{"formula": "Y₄AsPTe₂", "sg": "P2/m", "xc": "r2SCAN+rVV10", "PDOS(E_F) of yttrium 4d orbitals per eV per atom of Y": 0.64, "PDOS(E_F) of arsenic 4s orbitals per eV per atom of As": 0.004, "PDOS(E_F) of arsenic 4p orbitals per eV per atom of As": 0.073, "PDOS(E_F) of phosphorus 3p orbitals per eV per atom of P": 0.064, "PDOS(E_F) of tellurium 5s orbitals per eV per atom of Te": 0.004, "PDOS(E_F) of tellurium 5p orbitals per eV per atom of Te": 0.090}
{"formula": "CuRhRuGe", "sg": "F-43m", "xc": "r2SCAN", "PDOS(E_F) of ruthenium 4d orbitals per eV per atom of Ru": 1.92, "PDOS(E_F) of rhodium 4d orbitals per eV per atom of Rh": 0.96, "PDOS(E_F) of copper 3d orbitals per eV per atom of Cu": 0.69, "PDOS(E_F) of germanium 4s orbitals per eV per atom of Ge": 0.031, "PDOS(E_F) of germanium 4p orbitals per eV per atom of Ge": 0.12}